Simulation summary

δ-Pd2Al3 [P-3m1] | PBEsol+SOC | density of states within about 0.4 eV of the Fermi energy: 0.239 states/eV per atom
BaMnAs₂O₈ [C2/m] | hybrid DFT (HSE06) (remark: not the ground state) | ΔEf: -1.77 eV/atom
MgZnGe3O8 [Cm], neutral Mg interstitial, 26-atom cell | r2SCAN+rVV10 | calculated maximum gap around the Fermi energy: 2.612 eV | calculated energy gap between occupied and unoccupied states: 2.612 eV
HfPd14Ag [P4/mmm], neutral Pd vacancy (site 1 of 5), 32-atom cell | hybrid DFT (HSE06) | density of states within about 0.4 eV of the Fermi energy: 0.724 states/eV per atom
tungsten digermanide [I4/mmm], (101) slab, 15.3 Å thick film | hybrid DFT (HSE06) | density of states within about 0.2 eV of the Fermi energy: 0.321 states/eV per atom
TaNiSi [P6̄2m], (101̄0) slab, 15.9 Å thick film | DFT (PBEsol) | work function φ: 4.02 eV
KSO₄ [P1̄], F replacing O (F_{O}) (site 4 of 4), on 1 of 16 sublattice sites | DD-r2SCANH | calculated energy gap between occupied and unoccupied states: 5.563 eV | total spin moment per cell: 1 μB | maximum site-projected spin moment: 0.562 μB
Hf2Ti2C3N [R-3m] | DFT (PBEsol) | calculated band gap Eg: 0.00 eV
Bi₂Al₄O₉ [Pbam], Ag replacing Al (Ag_{Al}) (4-fold site), on 1 of 8 sublattice sites | DFT (LDA) (remark: doubtful: it includes the strain energy of another functional's geometry) | ΔE_sub: 9.37 eV
cotunnite plumbous chloride [Pnma], (100) slab, 7.7 Å thick film | TASK | CBM depth below vacuum: 1.85 eV
magnesium orthovanadate [Cmce], Pb replacing Mg (Pb_{Mg}) (site 2 of 2), on 1 of 6 sublattice sites | DFT (PBEsol) | lattice parameter along the a axis: 6.251 angstrom | unit cell dimension b: 11.77 angstrom | lattice parameter c: 8.370 angstrom | average bond length at the dopant site (6 nearest neighbors): 2.412 angstrom | per-atom volume change ΔV/V0: 7.431 %
In₃Ga₅N₈ [Pm], neutral Ga vacancy (V_{Ga}) (site 4 of 5), 32 atoms per supercell | vdW-DF2 (remark: doubtful: the moment doesn't fit the electron count, so bands are partly filled on this k-mesh) | total spin moment per cell: 2.76 μB | maximum site-projected spin moment: 0.472 μB
sodium tetrathioarsenate [Pmn2₁] | r2SCANh | optical transition energy (median): 7.729 eV
Sc₁₀As₃Se₃ [P6̄2m], neutral Se vacancy (V_{Se}), vs. pure elements, 32 atoms/cell | PET-OMat-S (machine-learned potential) | ΔEf: 3.88 eV
AgZnInSe₃ [Cm] | hybrid DFT (HSE06) | ΔEf: -0.64 eV/atom
CoPt₂Pd₂ [I4/mmm], (110) slab, 7.6 Å thick film | DFT (r2SCAN) | work function φ: 5.13 eV
Hf3ZrO8 [Pm], N substituting for O (site 2 of 8), 1 in 16 | hybrid DFT (HSE06) | calculated energy gap between occupied and unoccupied states: 2.434 eV | total spin moment per cell: 1 μB | maximum site-projected spin moment: 0.735 μB
Zr3RuFe2 [P4/mmm] | DFT (PBEsol) | bulk modulus B: 179 GPa
Mg₃Y₃PtPd₂ [P31m], Sn replacing Mg (Sn_{Mg}), on 1 of 9 sublattice sites | vdW-DF-C09 | density of states within about 0.4 eV of the Fermi energy: 0.686 states/eV per atom
ZrSnS₂Se₂ [C2/m], Pt replacing Sn (Pt_{Sn}), on 1 of 6 sublattice sites | r2SCAN+D3(BJ)-ATM | ΔE_sub: 0.16 eV
Pd₃In [P6₃/mmc], (0001) slab, 11.3 Å thick film | HISS | work function φ: 4.78 eV
Heusler Co₂MnGa [Fm3̄m], Pb replacing Mn (Pb_{Mn}), on 1 of 8 sublattice sites | DFT (PBEsol) | density of states within about 0.4 eV of the Fermi energy: 0.683 states/eV per atom | electron spin polarization in an energy window around EF: 50.39 % | total spin moment per cell: 29.57 μB | maximum site-projected spin moment: 2.789 μB
Sr₂AuBi [Fm3̄m], (110) slab, 5.6 Å thick film | hybrid DFT (HSE06) | CBM depth below vacuum: 2.65 eV
Sc3In3Al2N8 [P3m1], neutral Al interstitial, 32-atom cell | DFT (LDA) | calculated energy gap between occupied and unoccupied states: 0.000 eV
HfPdAu₂ [Pmmn], (001) slab, 10.0 Å thick film | DFT (LDA) (remark: doubtful: it includes the strain energy of another functional's geometry) | E_surf: 1.81 J/m^2
Zr₃Ti₃GaSb₂ [P6̄2m], neutral Zr vacancy (V_{Zr}), 27 atoms per supercell | hybrid DFT (HSE06) | density of states within about 0.4 eV of the Fermi energy: 0.446 states/eV per atom
Ti₂NbCN₂ [I4mm], (110) slab, 4.3 Å thick film | hybrid DFT (HSE06) | calculated band gap Eg: 0.00 eV
HfTiTe4 [P2/m] | rVV10 | density of states within about 0.4 eV of the Fermi energy: 0.484 states/eV per atom
perovskite zinc metagermanate [Pnma], Ga replacing Ge (Ga_{Ge}), on 1 of 8 sublattice sites | MACE-MPA-0+D3(BJ) (machine-learned potential) | ΔE_sub: 0.25 eV
K₈Na₃Tl₁₃ [R3̄m], neutral Na-on-Tl antisite (Na_{Tl}) (next to 4 K, 2 Na and 6 Tl), 24 atoms per supercell | DFT (r2SCAN) | density of states within about 0.4 eV of the Fermi energy: 0.389 states/eV per atom
CsCl-type ScCo, (110) slab, 10.9 Å thick film | HSE03 (remark: doubtful) | work function φ: 4.10 eV
HfNb₁₁ [Cmmm], (010) slab, 7.0 Å thick film | DFT (PBEsol) | E_surf: 2.35 J/m^2